With LDA, we obtain for LiAgCuTaTe4 (P222) an energy of mixing ΔE_mix (reference states: Ag2CuTaTe4 and Li2CuTaTe4, both in space group P-42m) of -2.739 meV per atom.